Calculated properties

orthorhombic VMnCoS4 (#74) / MACE-MPA-0 (machine-learned potential) / frequency of the lowest Γ-point optical mode (negative values denote imaginary frequencies) 45.31 1/cm
LuYIn2O6 (Imm2) / r2SCAN+D3(BJ) / frequency of the lowest Γ-point optical mode (negative values denote imaginary frequencies) -127.7 1/cm / average ε_∞ 4.182 / directionally averaged long-wavelength refractive index 2.045
rhombohedral CrTiC2 (#166), under uniaxial strain of -1.2% in the [0001] direction / PET-OMat-S (machine-learned potential) / frequency of the lowest Γ-point optical mode (negative values denote imaginary frequencies) 146.5 1/cm
RhCoAl2 (P4/mmm), -1.5% uniaxial strain along [100] / MACE-MPA-0 (machine-learned potential) / frequency of the lowest Γ-point optical mode (negative values denote imaginary frequencies) 171.1 1/cm
rhombohedral Ta2LiKO6 (#155) / SevenNet-l3i5 (machine-learned potential) / frequency of the lowest Γ-point optical mode (negative values denote imaginary frequencies) -151.6 1/cm
hexagonal Li3Sb / DFT (PBEsol) / frequency of the lowest Γ-point optical mode (negative values denote imaginary frequencies) 54.03 1/cm / average ε_∞ 8.319
Cu2CN2 (I4/mmm), -2.25% biaxial strain in the (100) plane, other dimensions held / MACE-MPA-0 (machine-learned potential) / frequency of the lowest Γ-point optical mode (negative values denote imaginary frequencies) -138.1 1/cm
rhombohedral Li5NCl2 (#166) / DFT (PBE) / frequency of the lowest Γ-point optical mode (negative values denote imaginary frequencies) 97.84 1/cm